DFT results

r²SCAN run on low-density amorphous InGaZnO4 (4.75 g/cm³), Ga atom (bonded to 4 O; 3.62 Å from the defect) at an O vacancy (charge +2; the missing O was bonded to 3 In and 1 Ga; nearest metals In at 2.0 Å, Ga at 2.2 Å, In at 2.4 Å, In at 2.8 Å and Zn at 3.5 Å) (remark: not checked against measurements; a learned potential made the glass; without the cell's charged background, about 0.2 eV higher per unit of positive charge; with the core hole its sign may differ) finished: initial-state Ga 1s core-level shift (CLS) from the mean Ga binding energy in the defect-free film = -0.57 eV, Ga 1s binding energy shift in the initial-state approximation, relative to the same atom without the defect = 0.12 eV